interstitial C at the (101) twin boundary of C54-TiSi2, 1.24 solute atoms per nm², with a the shortest axis and c the longest
functional: GGA-PBEsol
remark: not checked against measurements
segregation energy relative to the equivalent site in bulk TiSi2 (negative if bound), most stable site: -0.94 eV